First-principles data

According to HSEsol, the (010) surface plane of GaIn<sub>2</sub>AsP<sub>2</sub> (Cc) (6.2 Å film) has a theoretical energy gap of 1.09 eV.